DFT results

## HfO2 (space group Pca21), Si on Hf's site, charge +1, spin 1/2, about C1 symmetry, nucleus: Hf with 7 O at 2.00 to 2.72 Å, 2.72 Å from the atom with the most spin
hybrid DFT (HSE06) results
remark: the electron may be partly the host's own; the isotropic part lacks core polarization
isotropic ¹⁷⁷Hf hyperfine coupling a: -4.92 MHz
axial ¹⁷⁷Hf hyperfine coupling b (A∥ = a + 2b): 0.21 MHz